Calculated properties

According to HSE06, t-phase (P42/nmc) Hf0.5Zr0.5O2 with an uncompensated O-vacancy concentration of 3.12% of O sites (fully relaxed, single Hf16Zr16O62 SQS) (remark: the same calculation in r2SCAN+rVV10 missed its lab check) has an average clamped static dielectric constant of 61.3, a minimum principal static dielectric constant (clamped, constant strain) of 18.1, a second-largest principal static permittivity at constant strain of 81.6 and a largest principal static dielectric constant at fixed strain of 84.2.
According to r2SCAN+rVV10, HfO2 in the tetragonal P42/nmc structure with Lu replacing 18.8% of the cations, charge-balanced by vacancies on 4.69% of the O sites (fully relaxed, single Hf26Lu6O61 SQS) (remark: this method missed its lab check; the tetragonal cell is distorted, and is tetragonal only on average; nearer to cubic than to tetragonal) has an average clamped static dielectric constant of 26.5, a minimum principal static dielectric constant (clamped, constant strain) of 23.7, a second-largest principal static permittivity at constant strain of 26.1 and a largest principal static dielectric constant at fixed strain of 29.6.